## Sr2HfTaO6 in P4/mmm
DFT (PBE) results
formation energy: -3.05 eV/atom

## ZrMo5N6 in C2/m, no. 12
DFT (PBEsol) results
formation energy: -0.79 eV/atom

## C7Sn in Cm
DFT (PBE) results
remark: doubtful: it includes the strain energy of another functional's geometry
formation energy: 0.66 eV/atom

## MnFeNi2P2 in Pmn21
DFT (PBEsol) results
formation energy: -0.59 eV/atom

## wurtzite SiC, started as wurtzite
r2SCAN meta-GGA results
remark: doubtful: it includes the strain energy of another functional's geometry
formation energy: -0.36 eV/atom
experiment: SiC (β, cubic, F-43m): formation enthalpy -65.3 kJ/mol, or -0.338 eV/atom (298 K)

## Ti2PtNiSn2 in R3m, no. 160
DFT (PBEsol) results
formation energy: -0.71 eV/atom

## Ge3Si3N8 in Imm2, no. 44
optB88-vdW results
formation energy: -0.64 eV/atom

## In3Cu3Sn2 in Pmm2
MACE-MPA-0 (machine-learned potential) results
formation energy: 0.16 eV/atom

## MoTaSe2Te2 in P3m1, no. 156
DFT (PBEsol) results
remark: doubtful: it includes the strain energy of another functional's geometry
formation energy: -0.52 eV/atom

## β-NiAs2
r2SCAN meta-GGA results
remark: doubtful: it includes the strain energy of another functional's geometry
formation energy: -0.28 eV/atom

## NbNO in C2/m, no. 12
SevenNet-l3i5+D3(BJ) (machine-learned potential) results
formation energy: -1.61 eV/atom

## PdTiSi2 in Pmn21, no. 31
DFT (PBEsol) results
formation energy: -0.53 eV/atom